DFT results

ordered GaP0.5As0.5 (space group P3m1, #156) by GFN1-xTB (tight binding) -> bulk modulus 63 GPa